Calculated properties

PET-MAD-S 1.6+D3(BJ) (machine-learned potential) predicts that ordered Hg0.2Zn0.8S (I-4m2) has an atomic volume of 20.4 A^3/atom.